Computed values

Calculations on tetragonal Au2AgIn (space group I4/mmm) with r²SCAN yield a DOS within ~0.2 eV of EF of 0.290 states/eV per atom.
Calculations on Mo2O3 (space group R-3c) (-1% uniaxial strain along [11-20]) with r²SCAN yield a DOS within ~0.2 eV of EF of 0.134 states/eV per atom, a strain-induced change in total energy of 1.129 meV per atom and a longitudinal stress in uniaxial tension (+) or compression (−) of -3.272 GPa.
With GGA-PBEsol, we obtain for Ti2NiLi5 (space group I4/mmm) (on the lattice of Ti2NiZn5) a DOS within ~0.2 eV of EF of 0.932 states/eV per atom.
Calculations on tetragonal MoCoPd2 (space group P4/mmm) with r²SCAN yield a DOS within ~0.2 eV of EF of 1.229 states/eV per atom, a mean Fermi velocity ⟨vF⟩ of 2.621 10⁵ m/s, a spin polarization P close to the Fermi level of 21.75 % and a largest atomic spin magnetic moment of 1.624 μB.